Calculated properties

Q: What does rev-vdW-DF2//r2SCAN+rVV10 give for the reaction MoCl5 → MoCl4* + Cl* at a full inhibitor layer of benzotriazole (bound by benzotriazole → C6H5N3*; 2.0 per nm²), less one molecule per cell, on bare W(110) (1.48 nm² cell) (remark: not checked against measurements)?
A: The apparent activation energy relative to the separated reactants is -5.99 eV, the activation barrier from the adsorbed state is 0.21 eV, the ΔETS = ETS(with inhibitor) − ETS(without inhibitor), best site on each surface is 0.15 eV and the reaction energy from the separated reactants to the adsorbed products is -6.10 eV.

Q: What does HSE06-D3(BJ)//r2SCAN+rVV10 give for the reaction [C3H7O]* + MoO2Cl2 → Cl* + [C3H7O]MoO2Cl at a full inhibitor layer of isopropanol (bound by iPrOH + OH* → C3H7O* + H2O; 3.6 per nm²) on amorphous Al2O3 with 7.2 OH per nm² (1.11 nm² cell) (remark: not checked against measurements; from a constrained structure, not a true saddle; one patch of a glass that a learned potential made; the constraint may raise the top; the slab has a lower form; the true top may be higher)?
A: The apparent activation energy relative to the separated reactants is 0.03 eV and the activation barrier from the adsorbed state is 0.60 eV.